First-principles data

short-circuited Ru(0001)/Hf0.5Zr0.5O2(111)/Ru(0001) capacitor with a polar Pca2_1 film, 6 cation planes thick, ordered alloy, hcp Ru strained to fit the film, abrupt single-domain model, polarization counted from cubic fluorite, polarized from bottom to top, with one added H atom just under cation plane 2 from the bottom (by its place in the cubic fluorite), one per 45 Å², neutral cell by PBEsol on r2SCAN+rVV10 geometries (remark: not checked against measurements) → formation energy of the added H (relative to H2 at 0 K, uncorrected) 0.35 eV